First-principles data

BaCaF2Cl2 (R-3m) (at 2 GPa) was studied in LDA, where its directionally averaged hole effective mass (harmonic mean) equals 3.437 mₑ.
alpha-Si3N4 (P31c) (-1.5% uniaxial strain along [0001], other dimensions held) was studied in PW91, where its directionally averaged hole effective mass (harmonic mean) equals 1.317 mₑ.
ZrNBr (No. 59) ((001) plane strained biaxially by -0.8%) was studied in PBE+D3(BJ), where its directionally averaged hole effective mass (harmonic mean) equals 0.737 mₑ, its strain energy per atom equals 1.760 meV per atom and its average in-plane stress (tensile positive) equals -1.567 GPa.
Within GGA-PBE, Pb2SnHfO6 (R3m) (-4.5% uniaxial strain along [11-20], other dimensions held) is found to have a directionally averaged hole effective mass (harmonic mean) of 0.796 mₑ, a strain energy per atom of 23.97 meV per atom and a σ (uniaxial, tension positive) of -11.94 GPa.
MgCd3S2Se2 (No. 156) was studied in GGA-PBE, where its directionally averaged hole effective mass (harmonic mean) equals 0.375 mₑ.
Within r²SCAN, Ti2N2O (No. 36) (remark: doubtful) is found to have a directionally averaged hole effective mass (harmonic mean) of 1.883 mₑ.
Within GGA-PBEsol, KCr3O8 (C2/m) (remark: doubtful: the gap is so narrow that the bands may be inverted) is found to have a directionally averaged hole effective mass (harmonic mean) of 2.348 mₑ.
Within GGA-PBE, Sc2InAlO6 (R3) (+1% biaxial strain in the (0001) plane) (remark: doubtful) is found to have a directionally averaged hole effective mass (harmonic mean) of 1.387 mₑ.